Simulation summary

According to rev-vdW-DF2//r2SCAN+rVV10, the reaction Zn* + 2 Cl* + TMEDA(g) → Zn vacancy + ZnCl2(TMEDA)(g) (TMEDA = tetramethylethylenediamine) at a top Zn atom (originally bonded to 4 Cl) on δ-ZnCl2(100) (1.82 nm² cell) (remark: not checked against measurements) has an overall energy of reaction per atom etched of 0.54 eV.

At the HSE06 on r2SCAN geometries level, an O atom (bonded to 1 Ga and 2 Zn; 2.87 Å from the defect) at an O vacancy holding one H (charge +1; as H on metal; the missing O was bonded to 1 Ga and 3 Zn; nearest metals Ga at 1.8 Å, Zn at 1.9 Å, Zn at 2.9 Å, Zn at 3.1 Å and Ga at 3.3 Å) in a-InGaZnO<sub>4</sub> model prepared by cooling at 3 K/ps (remark: such values missed their lab check; a learned potential made the glass; includes a lasting rearrangement of the glass) shows an oxygen-17 quadrupolar coupling C_Q of 5.48 MHz.

At the DFT-r2SCAN level, hcp-Ru STGB (11-22)[1-100] with Ni solute (solute coverage of one atom per 0.95 nm²) (remark: only its sign was checked against measurements; the host has moments that may be an artifact) shows a Rice-Wang change in work of separation per solute atom, solute at its most stable site on either fracture surface (negative if embrittling) of -0.56 eV and a change in work of separation per unit area (solute at its most stable site on either fracture surface) of -0.09 J/m^2.

According to ωB97M-V/C-PCM//B3LYP-D4, the aqueous cleavage of the Al-O bond of [AlF2(H2O)3-OH2]⁺ by water (aqua ligand exchange, in pure water, 3 extra water molecules treated explicitly) (remark: this method missed its lab check) has a Gibbs energy change ΔG for forming the prereaction complex from the separated reactants at 25 °C of -0.5 kJ mol⁻¹, an activation free energy ΔG‡ for breaking the Al-O bond at 25 °C (referenced to infinitely separated reactants) of 29.0 kJ mol⁻¹ and a free energy of the product complex with respect to the isolated reactants at 25 °C of -8.0 kJ mol⁻¹.

According to r2SCAN + transition-state theory with r2SCAN vibrations, Si<sub>2</sub>Zr (Cmcm, #63) (0.2 at.% Zr-rich) (remark: this method missed its lab check on diffusion in compounds; a lower path may exist) has a local Arrhenius slope −k<sub>B</sub> ∂ln D/∂(1/T) at 300 °C for net-transport, non-tracer D of whole formula units along a of 2.26 eV, a base-10 logarithm of the formula-unit diffusion coefficient for net, non-tracer transport parallel to a, in cm²/s, at 100 °C of -37.9, a base-10 logarithm of the formula-unit diffusion coefficient for net, non-tracer transport parallel to a, in cm²/s, at 300 °C of -27.3, a base-10 logarithm of the formula-unit diffusion coefficient for net, non-tracer transport parallel to a, in cm²/s, at 400 °C of -24.3, a pre-exponential factor of the net-transport (non-tracer) diffusion coefficient of whole formula units along the a axis of 4e-08 cm²/s and an activation volume for net-transport (non-tracer) diffusion of whole formula units along the a axis of -1.38 atomic volumes.

According to HSE06 ΔSCF on r2SCAN+rVV10 geometries, a surface Ga atom (bonded to 5 O, and to O of the adsorbate; 1.8 Å below the adsorbate-free surface's top heavy atom) beside the adsorbed product of the step O-H* + MoO2Cl2 → O-MoO2Cl* + HCl on hydroxyl-terminated beta-Ga<sub>2</sub>O<sub>3</sub> (010) surface carrying 5.8 OH/nm² at terminal sites and 5.8 OH/nm² at bridging sites (at a coverage of 0.73/nm²) (remark: its lab check passed, but had no case like this; its calibration, in a metal, may not carry over; the product may have lower forms) has a Ga 2p3/2 core-level binding energy (CLBE, from the surface's pre-adsorption vacuum level, aligned to one measured peak) of 1122.68 eV.

According to DFT-HSE06, the point defect W<sub>i</sub> in monoclinic HfO<sub>2</sub> (P2<sub>1</sub>/c, #14) (charge +1, spin 1/2, about C1 symmetry, nucleus: O with 4 Hf at 2.13 to 2.35 Å, 2.85 Å from the atom with the most spin) has a principal component of A(¹⁷O) with the smallest absolute value of -24.0 MHz, a ¹⁷O principal hyperfine coupling constant (middle by magnitude) of -24.1 MHz, a largest-magnitude principal value of the ¹⁷O hyperfine tensor of -43.8 MHz and a core contribution to the ¹⁷O Fermi contact term of 4.87 MHz.

According to r2SCAN+rVV10//rev-vdW-DF2, the reaction SiI* → I* + Si* on Cu(111) (remark: the same calculation in rev-vdW-DF2 missed its lab check; the saddle is mainly another motion than the bond's breaking) has an E<sub>a</sub> from the adsorbed reactant of 0.22 eV.

According to HSE06 on r2SCAN geometries, a Ga atom (bonded to 5 O; to 4 O without the defect; 3.95 Å from the defect) at interstitial H (charge -1; as a hydroxyl; nearest metals Ga at 2.3 Å, In at 2.4 Å, Ga at 2.6 Å, Zn at 2.6 Å and In at 2.6 Å) in amorphous In-Ga-Zn oxide (In:Ga:Zn = 1:2:1) (remark: such values missed their lab check; a learned potential made the glass; metals trap two of the electrons, and in HSE06 such forms are almost never as stable as charge +1; includes a lasting rearrangement of the glass) has a ⁷¹Ga quadrupole coupling constant (C_Q) of -21.0 MHz.

According to transition-state theory on rev-vdW-DF2//r2SCAN+rVV10, the reaction O-H* + MoCl5 → O-MoCl4* + HCl at a full inhibitor layer of bis(dimethylamino)dimethylsilane (bound by SiMe2(NMe2)2 + H* → SiC4H12N* + C2H7N; 0.7 per nm²) on methylated a-SiO<sub>2</sub> slab modeling SiOCH, bearing 2.8 Si-CH<sub>3</sub> groups and 1.4 OH groups per nm² (cell footprint 1.45 nm², gas pressure set to 10 Pa) (remark: not checked against measurements; its electronic state is in doubt; one patch of a glass that a learned potential made; the adsorbed precursor is ionized, so this holds only at about one per cell; the slab may have a lower form; with estimated vibrations) has an activation energy of the reaction from the adsorbed state, from the local Arrhenius slope at 400 °C of 2.15 eV and a log10 k<sub>fwd</sub> (k<sub>fwd</sub> in s⁻¹, adsorbed reactant) at 400 °C of -4.3.

At the HSE06 on r2SCAN+rVV10 geometries level, layered hexagonal phase of AlN containing magnesium at 25% and hafnium at 25% of the cation sites, constrained to stay flat (relaxed lattice parameters and positions (zero stress), one Al<sub>24</sub>Mg<sub>12</sub>Hf<sub>12</sub>N<sub>48</sub> SQS, no configurational averaging) (remark: not checked against measurements) shows an energy relative to the wurtzite phase of 30.9 meV per formula unit.

According to LC-ωPBE-D3(BJ)/SMD//B3LYP-D4, the aqueous cleavage of the Si-O bond of Si(OSi(OH)3)F2-OSi(OH)3 (a cluster model of SiO2) by HF with H3O⁺ (3 further explicit waters, etchant at 1 mol/L, its parts already together, associative path) (remark: this method missed its lab check; in ωB97M-V/SMD it lies below a neighboring minimum, so is no barrier from that side) has a relative Gibbs energy of TS2 (hydrogen transfer, 25 °C, separated reactants as zero) of 36.4 kJ mol⁻¹ and a Gibbs free energy change from the isolated reactants to transition state 3 (silicon–oxygen bond scission) at 25 °C of 41.5 kJ mol⁻¹.

At the RPBE//rev-vdW-DF2 level, the reaction Rh(acac)3* → Rh(acac)2* + acac* on Si-terminated MnP-type RhSi(011) (axes b < a < c) (acac: acetylacetonate) (remark: the path may rise further; only an estimate, as no saddle converged; the reactant is unbound in this method, so this means little) shows an E<sub>a</sub> from the adsorbed reactant of 0.23 eV.

According to HSE06//r2SCAN+rVV10, the reaction OH(surface) + HF(g) → F(surface) + H2O(g) on hydroxylated wurtzite ZnO(0001) bearing 5.6 μ-OH per nm², after F replaced 5.5 OH per nm² (1.08 nm² surface cell) (remark: not checked against measurements; the polar slab has an unscreened field) has a mean reaction energy between zero coverage and this coverage of -0.40 eV and a mean reaction energy between 3.7 nm⁻² and this coverage of -0.29 eV.

According to ωB97M-V//ωB97X-D3(BJ), the gas-phase dissociative ionization e⁻ + GaMe(vinyl) → GaMe⁺ + C2H3 + 2 e⁻ (remark: not checked against measurements) has a thermodynamic energy threshold E<sub>thr</sub> at 0 K of 9.53 eV.

According to DFT-PBEsol, t-Hf<sub>0.5</sub>Zr<sub>0.5</sub>O<sub>2</sub>:La (P42/nmc) with 6.25% La on the cation sublattice and 1.56% charge-compensating V_O on the O sublattice (relaxed lattice parameters and positions (zero stress), one Hf<sub>15</sub>Zr<sub>15</sub>La<sub>2</sub>O<sub>63</sub> SQS, no configurational averaging) (remark: not checked against measurements; the tetragonal cell is distorted, and is tetragonal only on average) has a ⟨ε<sub>∞</sub>⟩ of 5.30.

At the DFT (LDA) level, a periodic (001) heterostructure of alternating B1-phase MgO and CaO layers (1 cation planes alternating with 1, at zero stress, P4/mmm space group, pseudo-cubic axes ordered a ≤ b) (remark: not checked against measurements) shows a unit-cell edge length a of 4.490 Å, a unit cell parameter b of 4.490 Å, a c of 4.485 Å and a V/Z of 22.60 Å3.

At the HSE06 on r2SCAN+rVV10 geometries level, a free-standing TiO<sub>2</sub>(101) thin film (rutile, P42/mnm, 5 cation layers) (pristine surface) (remark: not checked against measurements; the k-mesh can miss a band edge) shows a VBM depth below the mean vacuum level of the two faces of 7.62 eV, a mean electron affinity of the two faces of 4.07 eV and a calculated bandgap energy (counting any surface states) of 3.55 eV.

At the ωB97M-V without VV10//ωB97X-D3(BJ) level, gaseous ZnH(tBu) (name: (tert-butyl)hydridozinc) (remark: not checked against measurements) shows a static isotropic electronic polarizability α<sub>iso</sub> of 11.8 Å3.

According to DFT-r2SCAN, F diffusing interstitially in Al<sub>2</sub>Cu (I4/mcm, #140) (highest TS for [001] diffusion, F–Al coordination number 4) has a minimum F-Al distance of 2.10 Å, a F offset from the nearest ideal Al position of 1.81 Å and a F jump distance of 2.40 Å.

According to DFT-r2SCAN, F interstitial in an amorphous Ga-Zn mixed oxide (Ga:Zn = 1:1 by moles of metal) (q = -1, fluoride, d(F–Ga) = 1.88 Å, d(F–Zn) = 2.15 Å) (remark: a learned potential made the glass) has a highest harmonic wavenumber of the defect with the host atoms frozen of 452 cm^-1 and a QTAIM charge of that F atom of -0.80 e.

According to DFT-r2SCAN, an O vacancy with added S near the interface of amorphous SiO2 on amorphous InGaZnO4 (model 2) (1.3 Å into the amorphous InGaZnO4 from interface 2) (remark: one site in one model; a lower structure may be missing; includes a wider rearrangement of the stack; an unsure charge correction; its depth differs with its charge; not checked against measurements) has a S binding energy with E<sub>F</sub> at the valence band edge of a-InGaZnO<sub>4</sub> (free-atom reference, positive = bound) of 4.62 eV and a detachment energy of sulfur as a free atom when the Fermi level lies at midgap of amorphous InGaZnO<sub>4</sub> of 3.11 eV.

According to RPBE//r2SCAN+rVV10, the reaction SiH4(g) → SiH3* + H* (dissociative adsorption) at the two atoms of one dimer (bare Si and bare Si) on clean silicon (001) 2×1 surface under an equibiaxial in-plane strain of −1.5% (2.29 nm² surface cell) (remark: r2SCAN+rVV10 missed its lab check on barriers) has a barrier height referenced to the adsorbed state of 0.32 eV, an apparent barrier referenced to separated reactants of 0.33 eV and a reverse activation barrier E<sub>a</sub>(rev) of 1.98 eV.

At the rev-vdW-DF2 level, NW<sub>2</sub> (R-3m, #166) (remark: not checked against measurements) shows a harmonic ΔG of formation from W(s) + N<sub>2</sub>(g) at 200 °C and 1 bar N<sub>2</sub> of -0.132 eV per atom, a harmonic ΔG of formation from W(s) + N<sub>2</sub>(g) at 300 °C and 1 bar N<sub>2</sub> of -0.103 eV per atom and a harmonic ΔG of formation from W(s) + N<sub>2</sub>(g) at 400 °C and 1 bar N<sub>2</sub> of -0.075 eV per atom.

According to r2SCAN+rVV10//rev-vdW-DF2, the SiHCl<sub>2</sub>/Mo(321) adsorption system (remark: the same calculation in rev-vdW-DF2 missed its lab check) has a formation energy (gas-phase references: HCl, SiH<sub>4</sub>, H<sub>2</sub>) of -4.81 eV.

According to harmonic transition-state theory on r2SCAN+rVV10//rev-vdW-DF2, the reaction CH3* → CH2* + H* on Al/Ni-terminated NiAl(110) precovered with 8.5 CH3 per nm² (surface cell area 0.94 nm²) (remark: the same calculation in rev-vdW-DF2 missed its lab check on clean surfaces' barriers; the layer rearranges into a higher form than its reference, and a lower one may exist) has a log10 k<sub>f</sub>(200 °C) in s⁻¹ of 5.3, a log10 k<sub>f</sub>(300 °C) in s⁻¹ of 6.7, a log10 k<sub>f</sub>(400 °C) in s⁻¹ of 7.7 and a log10 of the backward rate constant in site⁻¹ s⁻¹ at 300 °C and unit coverages of 8.4.

According to HSE06-D3//r2SCAN+rVV10, HNEt2 adsorbed on amorphous Al2O3 with 7.2 OH per nm² (molecular adsorbate, areal density 0.90 nm⁻²) (remark: not checked against measurements; one small patch, and a learned potential made the glass; the surface is metastable, as it has a lower form) has an adsorption energy, negative when adsorption is favourable of -1.41 eV.

According to r2SCAN ΔSCF on r2SCAN+rVV10 geometries, a C atom (bonded to H and 2 C, and to Ir of the surface; one of 2 alike) of intact adsorbed pyrrole on clean Ir(111) (at a coverage of 0.98/nm²) (remark: its lab check passed, but had no case like this) has a C 1s BE (vs. E<sub>F</sub>, one-point calibration to experiment) of 284.55 eV.

According to LC-ωPBE-D3(BJ)/SMD//B3LYP-D4, the aqueous reaction Si(OH)2(CH3)(OSiH3) + NH2OH → Si(OH)2(CH3)(ONH2) + SiH3(OH) (undissociated molecules at 1 mol/L in pure water, no explicit solvent) (remark: checked against only a few measurements) has a ΔG<sub>rxn</sub> at 25 °C of 21.3 kJ mol⁻¹.

At the ωB97X-D3(BJ) level, gaseous WCl3⁻ (quintet, anion of: tungsten trichloride) shows a minimum W–Cl distance between central atom and ligand of 2.361 Å, a maximum centre-to-ligand W–Cl distance of 2.378 Å, a smallest angle subtended at tungsten by two bonded chlorine atoms of 92 degrees and a largest ∠Cl–W–Cl of 135 degrees.

At the DFT-HSE06 level, a trivalent silicon defect (neighbors: 2 Ge + 1 O) near the interface of Si-lattice-matched strained Si<sub>0.75</sub>Ge<sub>0.25</sub>(001) with a HfO<sub>2</sub>-on-SiO<sub>2</sub> dielectric (0.4 Å into the Si0.75Ge0.25 from interface 4, the lower (001) face of Si0.75Ge0.25 against SiO2, total charge -1, reaction: Si-H + H in a bond of the channel → bare Si + H2) (remark: one path at one site in one model; the bonds that change differ from those named; this method missed its lab check) shows an energy of the initial state relative to the neutral dangling bond alone, H2 in the gas and an electron at the conduction edge of Si0.75Ge0.25 of -0.97 eV and an energy of the transition state relative to the neutral dangling bond alone, H2 in the gas and an electron at the conduction edge of Si0.75Ge0.25 of 0.55 eV.

At the DFT-HSE06 level, O-site vacancy in 3:1 In:Ga amorphous oxide (cation atomic ratio) (sample mean) (remark: a learned potential made the glass; not checked against measurements) shows a macroscopic migration barrier, highest saddle on the easiest long-range path minus deepest-site energy, q = +2 of 1.44 eV.